Calculated properties

| compound | case | method | remark | result |
|---|---|---|---|---|
| the product complex of the gas-phase ligand exchange ZrCl4 + Ga(CH3)3 → Zr(CH3)Cl3 + Ga(CH3)2Cl | singlet | ωB97X-D3(BJ) | - | Zr–Cl distance (bond broken in the reaction) 2.58 angstrom; MBO of the Zr–Cl bond that breaks in the reaction 0.58; Ga–C distance (bond broken in the reaction) 4.38 angstrom; MBO of the Ga–C bond that breaks in the reaction 0.00; Zr–C separation for the bond created by the reaction 2.17 angstrom; Mayer bond order of the Zr–C bond formed in the reaction 1.16 |
| AlH3 adsorbed on Al-terminated D023-ZrAl3(110) | - | rev-vdW-DF2 | - | ΔZPVE on adsorption 0.08 eV; q_Bader(ads) -1.09 e; adsorption-induced work function shift Δφ for a surface area of 1.47 nm² per adsorbate 0.21 eV; highest adsorbate normal-mode frequency (harmonic approximation) 1836 1/cm |
| hydroxylated α-cristobalite SiO2(101) (single silanols, 4.9 OH/nm²) | surface O atom (bonded to Si, and to Ni of the adsorbate; accepting an H bond from O; level with the adsorbate-free surface's top heavy atom) beside the adsorbed product of the step O-H* + Ni(iPr-amd)2 → O-Ni(iPr-amd)* + HiPr-amd (iPr-amd = N,N'-diisopropylacetamidinato), adsorbed at an areal density of 0.61/nm² | r²SCAN on r²SCAN+rVV10 geometries | the product may have lower forms | Bader atomic charge q(O) in the electronic ground state -1.46 e; Bader charge of O with the core hole (hole charge included) -0.84 e |
| adsorbate-free Mo(110) | band of the Si-H stretch of SiH bonded to three Mo (one mode per cell) at the reacting site before the step Cl* + SiH3* → SiH3Cl (earlier: SiH3Cl dissociates at its bond to Cl), A_cell = 1.1 nm² | r²SCAN+rVV10 | such values missed their lab check in r2SCAN+rVV10 | vibrational frequency in the harmonic approximation 2196 1/cm; anharmonic frequency (Morse estimate) 2115 1/cm; harmonic frequency of the deuterated isotopologue (D replacing H) 1581 1/cm |
| bare, distorted (100) surface of cubic TaN | C atom (bonded to 3 H and N; C-N 1.45 Å) of intact adsorbed Sn(NMe2)4, adsorbed at an areal density of 0.65/nm² | r²SCAN on r²SCAN+rVV10 geometries | the thin slab distorts; the surface is metastable, as it has a lower form; at best metastable, as a reacted form is lower; the hole is probably overscreened in this small cell; a charge-transfer final state, so the main line may lie higher | Bader charge of C with the core hole (hole charge included) -0.80 e; change in adsorbate Bader electron population from the ground state to the core-hole state (overestimates electron transfer) 0.75 |
| OH-terminated amorphous Ta2O5 (4.7 OH nm⁻²) | Ta atom (in Cl4Ta; bonded to 4 Cl, and to O of the surface) of the adsorbed product of the step O-H* + TaCl5 → O-TaCl4* + HCl, adsorbed at an areal density of 0.79/nm² | r²SCAN ΔSCF on r²SCAN+rVV10 geometries | its lab check passed, but had no case like this; one small patch, and a learned potential made the glass; the surface is metastable, as it has a lower form; its calibration, in a metal, may not carry over; the product may have lower forms; less sure for a transition metal in a compound | BE(Ta 4f7/2) relative to E_vac of the surface prior to adsorption (single-line experimental calibration) 31.39 eV |
| vacant O site in amorphous Ga–Zn oxide (Ga:Zn = 5:1) | simulation cell of 174 atoms, sample ID 4 | r²SCAN + transition-state theory | a learned potential made the glass; not checked against measurements; corrected for the glass's own relaxation | log10 of the defect diffusion coefficient in cm²/s for charge state +2 at 100 °C -24.1; log10 of the defect diffusion coefficient in cm²/s for charge state +2 at 200 °C -19.2; log10 of the defect diffusion coefficient in cm²/s for charge state +2 at 300 °C -16.1; log10 of the defect diffusion coefficient in cm²/s for charge state +2 at 400 °C -13.9 |
| polar orthorhombic (Pca21) ZrO2 with La on 6.25% of the cation sites and compensating vacancies on 1.56% of the O sites | (111) film at -1% biaxial strain, one quasi-random Zr30La2O63 cell, uniform polarization reversal with oxygen crossing the cation planes, through Pbcm | r²SCAN | the same calculation in r2SCAN+rVV10 missed its lab check; real films switch at far lower fields | E_c,int from the path's maximum slope, forward direction 14.5 MV/cm; intrinsic coercive field for backward switching, from the steepest slope of the energy path 13.9 MV/cm |
| heavily F-doped In2O3 (Ia-3) with 1.04% substitution on the O sublattice (4.8×10²⁰ cm⁻³) | periodic dopants in charge state q = 0, undoped lattice parameters from r2SCAN, w/o SOC | TASK on r²SCAN geometries | not checked against measurements | VBM shift upon doping, with host-core alignment -0.013 eV; VBM spectral weight 98 %; VBM weight on F 0.0 %; energy shift of the bottom of the conduction band on doping, with the cores of the host atoms lined up -0.056 eV; unfolded spectral weight of the conduction band minimum 100 %; CBM weight on F 0.2 % |
| amorphous 2:1:1 indium-gallium-zinc oxide | hydroxyl's O at interstitial H (charge +1) | LAK with a full core hole on r²SCAN geometries | such values missed their lab check; a learned potential made the glass; some sites aren't minima in HSE06; some sites include a lasting rearrangement of the glass | O K-edge absorption onset shift relative to the same atom without the defect, maximum over 33 sites 2.71 eV; O K-edge NEXAFS onset shift scatter (1σ, N = 33 sites) 0.30 eV; O K-edge onset shift relative to the same atom without the defect, averaged over the 7 sites bonded to 2 In and 1 Zn 1.72 eV; averaged shift in the absorption threshold energy of the O K edge relative to the same atom without the defect, 8 sites bonded to 3 In 2.09 eV; O K-edge XAS onset shift versus the same atom in the defect-free cell, averaged over 4 sites with 1 In, 1 Ga and 1 Zn neighbours 2.00 eV; O K-edge onset shift relative to the same atom without the defect, averaged over the 3 sites bonded to 1 In and 2 Zn 1.90 eV |
| Br-passivated 2×1 Si(100) surface with each dimer atom capped by a single Br | one impact of a neutral 75 eV Ar atom, normal incidence, aimed 0.1 Å from the highest Si atom, on a line passing 0.77 Å from an Br 2.1 Å above the top and 0.10 Å from an Si at the top, slab at 0 K | r²SCAN molecular dynamics | the total energy wasn't well conserved; one trajectory, not a mean | largest recoil energy imparted to any one silicon atom of the target 3.75 eV; largest recoil energy imparted to any one bromine atom of the target 32.91 eV |
| the reaction Co(tmeda)Cl2(g) + CH3CH2OH(g) → Co(s) + tmeda(g) + CH3CHO(g) + 2 HCl(g) | tmeda: tetramethylethylenediamine | rev-vdW-DF2 | this method missed its lab check, putting depositions too far uphill | electronic energy of reaction 1.48 eV; free energy of reaction, ΔG_r, at 200 °C and a partial pressure of 1 bar for each gas -0.21 eV; free energy of reaction, ΔG_r, at 300 °C and a partial pressure of 1 bar for each gas -0.49 eV; free energy of reaction, ΔG_r, at 400 °C and a partial pressure of 1 bar for each gas -0.77 eV |
| monoclinic Ga2O3 | Be substituting for Ga (BeGa), charge 0, spin 1/2, on the Ga site with 4 O at a mean 1.84 Å, about Cs symmetry, nucleus: Ga with 4 O at 1.83 to 1.88 Å, 4.38 Å from the atom with the most spin | PBEsol on HSE06 geometries | - | e²qQ/h for ⁶⁹Ga 17.0 MHz; spin density integrated over the atom's Voronoi cell 0.000 electrons |
| Cl diffusion along the Σ5 (210)[001] symmetric tilt grain boundary in fcc Ag | - | PBEsol | the same calculation in r2SCAN missed its lab check | E_m of the substitutional Cl–Ag vacancy pair along [001] 0.45 eV; E_m of the substitutional Cl–Ag vacancy pair along [1-20] 0.62 eV; E_m of the Cl interstitial/interstitialcy along [001] 0.28 eV |
| 2H-AlN | H–O defect pair (H_i–O_N), M_tot = 0 μ_B at q = +2, M_tot = 1 μ_B at q = +1, metastable state at q = +2 | DD-r²SCAN | one charge is never the lowest (negative U); the pair isn't bound at some charges; the carrier changes its orbital on the way; one vibration describes it poorly; such barriers missed their lab check, and real ones can be far lower | E_b,p (classical, CC diagram, q = +1 before capture) 0.00 eV |
| low-density a-InGaZnO4 (ρ = 5.24 g/cm³) | O atom (bonded to 3 Ga; 3.04 Å from the defect) at an O vacancy with one H 3.9 Å away (charge -1; as H on metal; the missing O was bonded to 2 In and 1 Ga; the metals nearest to the vacant site are In at 1.6 Å, In at 2.0 Å, In at 2.9 Å, In at 3.5 Å and Ga at 3.5 Å) | r²SCAN | not checked against measurements; a learned potential made the glass; metals trap two of the electrons, and in HSE06 such forms are almost never as stable as charge +1; without the cell's charged background, about 0.2 eV higher per unit of positive charge; with the core hole its sign may differ | O 1s binding energy shift in the initial-state approximation, relative to the O mean in the pristine film 0.77 eV; ΔE_B(O 1s, initial state) with respect to the same site in the defect-free cell 0.14 eV |
| free-standing (001) slab of tetragonal (P42/nmc) Hf0.5Zr0.5O2 with 8 cation layers | 2 H2O adsorbed on each side of the slab per 26 Å² cell, Hf and Zr on alternating planes, indexed to a 3.6 × 3.6 × 5.2 Å bulk cell | r²SCAN+rVV10 | not checked against measurements; it may have no barrier to the lower form; sensitive to the arrangement of H; only metastable | average bond length d of H2O with 2 cation neighbors on the lower-vacuum-level side 2.47 angstrom; atoms-in-molecules (AIM) charge averaged over H2O species bonded to 2 cations on the face with the lower-lying vacuum level -0.01 e |
| ZnO (P63mc) with As on 6.25% of the Zn sites (2.6×10²¹ cm⁻³) | periodic array of neutral dopants, at the undoped r2SCAN lattice, site symmetry m, no spin-orbit coupling | r²SCAN | the same calculation in HSE06 missed its lab check | calculated ΔE_g on doping (host-like band edges) 0.505 eV |
| gaseous GeF2(NH2) | name: amidodifluorogermanium | binary-encounter-Bethe (BEB) theory on G0W0 levels//ωB97X-D3(BJ) | not checked against measurements | Maxwellian-averaged ionization rate coefficient at an electron temperature of 2 eV 1.1e-16 m³/s; Maxwellian-averaged ionization rate coefficient at an electron temperature of 3 eV 9.8e-16 m³/s; Maxwellian-averaged ionization rate coefficient at an electron temperature of 5 eV 7.4e-15 m³/s; Maxwellian-averaged ionization rate coefficient at an electron temperature of 10 eV 4.4e-14 m³/s |
| amorphous oxide of Ga and Zn in the atomic ratio 1:1 | Zn atom (bonded to 4 O; 2.67 Å from the defect) at an O vacancy holding one H (charge +1; as H on metal; the missing O was bonded to 1 Ga and 3 Zn; nearest metals Ga at 1.9 Å, Zn at 2.1 Å, Zn at 2.7 Å, Ga at 2.8 Å and Zn at 3.1 Å) | HSE06 on r²SCAN geometries | such values missed their lab check; a learned potential made the glass | ⁶⁷Zn C_Q 33.3 MHz |
| the gas-phase protolysis Ni(acac)2 + HN(CH3)2 → Ni(N(CH3)2)(acac) + Hacac | Hacac: acetylacetone (enol), acac: acetylacetonate | collision-limit rate theory on ωB97M-V//ωB97X-D3(BJ) | this method missed its lab check on rates; no saddle was found, and the real rate may be far lower; a ground state's spin is unsure | decadic logarithm of an upper limit on the reaction rate constant in cm³ per molecule per second at 100 °C in the high-pressure limit -25.1; decadic logarithm of an upper limit on the reaction rate constant in cm³ per molecule per second at 200 °C in the high-pressure limit -21.5; decadic logarithm of an upper limit on the reaction rate constant in cm³ per molecule per second at 300 °C in the high-pressure limit -19.2; decadic logarithm of an upper limit on the reaction rate constant in cm³ per molecule per second at 400 °C in the high-pressure limit -17.6 |
| Ti diffusion along the coincidence interface of Ir(111) with Ti-terminated TiN(111) | 16:13 surface unit cells, twist angle 13.9°, in-plane strain in TiN of 0.8% and 0.8% | r²SCAN | this method missed its lab check; an idealized interface; metastable, as the host can rebuild around the defect | Q ∥ [-101] (incl. any defect formation) 3.86 eV; Q ∥ [1-21] (incl. any defect formation) 3.86 eV; activation energy difference relative to bulk diffusion, along the easiest direction -0.57 eV; segregation-corrected activation energy difference, Q_gb + E_seg − Q_bulk (easiest direction) -0.39 eV |
| aqueous complexation of [Zn(H2O)6]²⁺ by C4H13N3 yielding [Zn(C4H13N3)(H2O)3]²⁺ + 3 H2O | ligand, in any protonation state: diethylenetriamine | r²SCAN-D4/SMD//B3LYP-D4 with no outer waters | the same calculation in ωB97M-V/SMD missed its lab check; the method's mean absolute error on like measurements is 10.1 log units | log10 of the stability constant at 25 °C 17.1 |
| amorphous 3:2:1 indium-gallium-zinc oxide | Zn atom (bonded to 4 O; 2.67 Å from the defect) at interstitial H (charge +1; as a hydroxyl; nearest metals In at 2.3 Å, In at 2.5 Å, In at 2.6 Å, Zn at 2.7 Å and In at 2.8 Å) | HSE06 on r²SCAN geometries | such values missed their lab check; a learned potential made the glass | ⁶⁷Zn C_Q -20.2 MHz |